Simulation summary

[transition-state theory on optB88-vdW//r²SCAN+rVV10 (no better than guessing on published processes)] clean TiN(100) vs. a-SiO₂ with 4.1 OH/nm², initial uptake of RuO4 after the inhibitor benzotriazole (100 Pa; a layer with a one-molecule gap in each cell wherever it stays), P_prec = 10 Pa (remark: r2SCAN+rVV10 missed its lab check on sticking probabilities; first steps on ideal surfaces, not a film's selectivity; one patch of a glass that a learned potential made; the limits are for a further step that takes 1 s or no time; the slab has a lower form; this approach missed its lab check on selectivity; uptake on SiO2 is rough; uptake on TiN(100) is rough): lower end of the estimated range of log10 of the TiN(100) versus SiO₂ uptake-rate ratio at 150 °C = 2.0, lower end of the estimated range of log10 of the TiN(100) versus SiO₂ uptake-rate ratio at 250 °C = -0.9, lower end of the estimated range of log10 of the TiN(100) versus SiO₂ uptake-rate ratio at 350 °C = -0.7, log10 of the TiN(100)/SiO₂ uptake rate ratio, upper limit, at 150 °C = 14.1, log10 of the TiN(100)/SiO₂ uptake rate ratio, upper limit, at 250 °C = 3.3, log10 of the TiN(100)/SiO₂ uptake rate ratio, upper limit, at 350 °C = 4.8